Task: estimate the r2SCAN-L result for ZrSn2S3Te3 (P3m1, #156) (remark: doubtful: it includes the strain energy of another functional's geometry).
Answer: formation enthalpy -0.63 eV per atom

Q: What does PBEsol give for Ge3SeTe2 (P3m1, #156) (under biaxial strain of +2.4% in the (0001) plane)?
A: The cell volume per atom is 25.3 Å³/atom.

Q: What does PBEsol give for Cd3MgS3Se (P3m1, #156)?
A: The minimum optical phonon frequency ω_min at the Γ point (imaginary modes negative) is 31.29 1/cm.

Q: What does HSE12s+SOC give for SnHf3O8 (P-43m, #215)?
A: The minimum optical phonon frequency ω_min at the Γ point (imaginary modes negative) is 116.6 1/cm.